DFT results

| Crystal | Symmetry | Method | Absolute c-axis piezoelectric strain coefficient d33 [pC/N] |
|---|---|---|---|
| zinc-blende MgSe | - | r2SCAN+rVV10, for one domain at 0 K | 0.0 |
| CaNaSb | F-43m | r2SCAN, for one domain at 0 K | 0.0 |
| LaPtSb | F-43m | r2SCAN, for one domain at 0 K | 0.0 |